Simulation summary

compound & system & theory & remark & result \\
\hline
amorphous InGaZnO4 (cooled at 3 K/ps) & O atom (bonded to 1 In, 1 Ga and 1 Zn at 1.83 to 2.08 Å), defect-free, quenched sample 7 & LAK on r²SCAN geometries & such values missed their lab check; a learned potential made the glass & NQCC C_Q for ¹⁷O 5.34 MHz \\
the reaction HCO* → CO* + H* on Si-terminated NbSi2(10-12) & - & rev-vdW-DF2 & the surface itself rearranges & TS C···H distance (bond cleavage) 1.63 Å; abs(ν$_{imag}$) at the TS, rigid slab 1020 1/cm; net QTAIM charge on the adsorbate in the transition state -1.59 e; ZPE correction to the forward barrier -0.16 eV \\
clean Rh(111) surface & surface Rh atom (bonded to 9 Rh, and to F of the adsorbate; level with the adsorbate-free surface's top heavy atom; one of 8 alike) beside reacted ClF3 (split into Cl (on Rh) and 3 × F (on Rh)), coverage 1.01 per nm² & r²SCAN ΔSCF on r²SCAN+rVV10 geometries & its lab check passed, but had no case like this; other products may be lower & BE(Rh 3d5/2) relative to the Fermi edge with single-line experimental calibration 306.91 eV; Rh 3d5/2 core-level shift with respect to the substrate line -0.31 eV; initial-state part of BE(Rh 3d5/2) − BE(substrate Rh 3d5/2) -0.32 eV; final-state component of the Rh 3d5/2 CLS (referenced to the substrate line) 0.01 eV \\
the reaction NiCp(NO)* + H* → Ni(NO)* + CpH* on Si-terminated NiSi2(111) & - & RPBE//rev-vdW-DF2 & a much lower path may exist & barrier height from the separately adsorbed reactants 1.39 eV \\
gas-phase dissociative electron attachment e⁻ + ZnEt(NH2) → Zn(NH2) + C2H5⁻ & - & PBE0-D3(BJ)//ωB97X-D3(BJ) & not checked against measurements & thermochemical threshold E$_{th}$(0 K) 3.23 eV \\
(110)-oriented MgF$_2$ surface & reaction Mg(acac)* + F* → Mg vacancy + MgF(acac)(g) at a top Mg atom (originally bonded to 5 F), 1.58 nm² cell & ωB97M-V//r²SCAN+rVV10 & not checked against measurements & desorption energy of the volatile etch product 5.50 eV \\
amorphous In-Ga-Zn oxide (In:Ga:Zn = 1:2:1) & Ga atom (bonded to 4 O; 3.27 Å from the defect) at interstitial H (charge +1; as a hydroxyl; nearest metals Zn at 2.3 Å, Ga at 2.5 Å, In at 2.7 Å, Zn at 2.8 Å and Ga at 3.0 Å) & r2SCAN & such values missed their lab check; a learned potential made the glass; includes a lasting rearrangement of the glass & ⁷¹Ga quadrupole coupling constant (C_Q) 16.1 MHz; EFG tensor asymmetry 0.83 \\
V_O plus 2 N replacing 2 neighboring O, near the a-HfO$_2$/a-In$_2$O$_3$ heterointerface & 2.4 Å into the amorphous In2O3 from interface 1 & HISS & one site in one model; a nearby site is lower; a lower state of another sort isn't counted; the same calculation in HSE06 missed its lab check & trap energy E$_T$ − E$_V$ for the +4/+3 transition, with respect to the a-In$_2$O$_3$ valence band 1.34 eV \\